{"formula": "Zn₂LaBaSr₈", "sg": "I4/mmm, No. 139", "xc": "MACE-MPA-0 (machine-learned potential)", "formation energy [eV/atom]": 0.0}